Computed values

compound	system	theory	remark	electron work function [eV]
titanium diselenide	sheet	DFT (LDA)	-	5.53
HfSe6VZr	sheet, ε_biax = +2% in plane	DFT-HSE06	doubtful: this k-mesh is coarse for a metal	5.66
S2Se4Ta3	sheet	DFT-PBEsol	-	4.84
MoS4V	sheet	DFT-r2SCAN	-	6.06
hafnium ditelluride	sheet, using the VTe2 cell parameters	HSEsol	doubtful: this k-mesh is coarse for a metal	4.59
NiO	sheet, +2.4% uniaxial strain in its plane, at right angles to a shortest lattice vector	DFT-PBEsol	-	5.01
NbSeTe	sheet	DFT-r2SCAN	-	4.79
O6ReW	sheet	vdW-DF-cx	doubtful	5.90
carbon	sheet, uniaxial ΔL/L_0 = -0.5% along the in-plane direction orthogonal to a shortest lattice vector	PW91	-	4.47
Se4TaW	sheet	DFT-r2SCAN	-	5.43
niobium diselenide	sheet, uniaxially strained by +3% along a shortest lattice vector	rev-vdW-DF2	-	5.13
Se4SnV	sheet, uniaxially strained by -1% along a shortest lattice vector	DFT-PBE	-	5.34
NbS2Se2W	sheet, ε_biax = +0.75% in plane	r²SCAN+rVV10	-	5.84
FeSe	sheet	DFT-PBE	doubtful	4.40
tantalum(IV) sulfide	sheet	DFT-r2SCAN	-	6.07
Se8Sn3Ta	sheet, ε_biax = +3% in plane	DFT-PBEsol	-	5.76
CaGeSe3	sheet	DFT (LDA)	doubtful	6.80
germanium	sheet	PBE+D3(BJ)	doubtful	4.42
I4LiV	sheet	DFT-PBE	not the ground state	5.33
MoS6VW	sheet	DFT-r2SCAN	-	5.90
TaMo3Te8	sheet	DFT-r2SCAN	-	5.06
SnZrS2Se2	sheet	DFT-PBEsol	doubtful	5.96
SnSSe	sheet, on the lattice of MoSSe	DFT-r2SCAN	doubtful	5.50
MoPtTe4	sheet	BLYP	doubtful	4.08